Simulation summary

With DFT-PBEsol, we obtain for Sn5Pb7Si4 (P3m1) a volume of 32.9 Å³ per atom. With DFT-PBEsol, we obtain for C40 CrSi₂ ([0001] axis strained uniaxially by +1%) a mean transverse strain of -0.216 %. With DFT (r2SCAN), we obtain for ordered NiGe₀.₁₂₅Si₀.₈₇₅ (Cm) (remark: doubtful: it includes the strain energy of another functional's geometry) an energy of formation of -0.44 eV per atom. Calculations on GeO₆Si₂ (C2) (under biaxial strain of +2.4% in the (001) plane, other dimensions fixed) with DFT-PBEsol yield a mean electron mass of 0.54 electron masses.